Simulation summary

We ran r²SCAN+rVV10 on the Sn<sub>Mo</sub> defect in hexagonal MoTe<sub>2</sub> (substituted fraction x = 1/8) (remark: doubtful: the moment doesn't fit the electron count, so bands are partly filled on this k-mesh) and found that its net spin moment of the cell is 0.667 μB and its largest spin moment on one atom is 0.178 μB.

When the Te<sub>Ta</sub> defect in cubic double perovskite TaAlSr<sub>2</sub>O<sub>6</sub> (substituted fraction x = 1/4) is calculated with MS1, the net spin moment of the cell is 0.999 μB and the largest spin moment on one atom is 0.243 μB.

We ran DFT-PBEsol on a neutral Li-on-Se antisite (3-fold site) in Cs2Li2ThSe4 (C2/m) (27-atom cell) (remark: doubtful: the moment doesn't fit the electron count, so bands are partly filled on this k-mesh) and found that its net spin moment of the cell is 0.759 μB and its largest spin moment on one atom is 0.102 μB.

When the Pb<sub>Au</sub> defect in rhombohedral Au<sub>3</sub>K<sub>3</sub>As<sub>2</sub> (R-3m) (substituted fraction x = 1/12) is calculated with DD-r²SCANH (remark: doubtful), the net spin moment of the cell is 0.250 μB and the largest spin moment on one atom is 0.160 μB.

When the As<sub>S</sub> defect (site 1 of 3) in monoclinic Ga<sub>2</sub>S<sub>3</sub> (Cc) (substituted fraction x = 1/24) is calculated with r²SCAN+D4, the net spin moment of the cell is 1 μB and the largest spin moment on one atom is 0.387 μB.

When the Gd<sub>Ba</sub> defect in perovskite SnBaO<sub>3</sub> (7.14% Gd doping) is calculated with DFT-PBEsol (remark: doubtful), the net spin moment of the cell is 6.999 μB and the largest spin moment on one atom is 6.897 μB.

We ran DFT-r2SCAN on the Bi<sub>Se</sub> defect in triclinic CoSeBr (P-1) (substituted fraction x = 1/12) and found that its net spin moment of the cell is 1 μB and its largest spin moment on one atom is 0.603 μB.

We ran AM05 on the neutral V<sub>K</sub> defect in monoclinic AgKRbP (P2<sub>1</sub>/m) (32 atoms per supercell) (remark: doubtful: the moment doesn't fit the electron count, so bands are partly filled on this k-mesh) and found that its net spin moment of the cell is 0.740 μB and its largest spin moment on one atom is 0.185 μB.

We ran rVV10 on the neutral V<sub>Se</sub> defect (next to 3 Zr) in trigonal Mn<sub>2</sub>ZrLiSe<sub>6</sub> (P-3m1) (30 atoms per supercell) (remark: doubtful) and found that its net spin moment of the cell is 21.34 μB.

When a neutral Sr vacancy in SrGeF6 (R-3) (32-atom cell) is calculated with DFT-r2SCAN, the net spin moment of the cell is 2 μB and the largest spin moment on one atom is 0.218 μB.

When Ca substituting for Rb (next to 3 Cu, 4 K, 4 Rb and 3 Sb) in Rb3K2CuSb2 (R-3m) (1 in 12) is calculated with TM (remark: doubtful: the moment doesn't fit the electron count, so bands are partly filled on this k-mesh), the net spin moment of the cell is 0.750 μB and the largest spin moment on one atom is 0.038 μB.

We ran r²SCAN+D4 on the N<sub>O</sub> defect (next to 6 Sr) in cubic CaSr<sub>3</sub>O<sub>4</sub> (Pm-3m) (substituted fraction x = 1/16) and found that its net spin moment of the cell is 1 μB and its largest spin moment on one atom is 0.805 μB.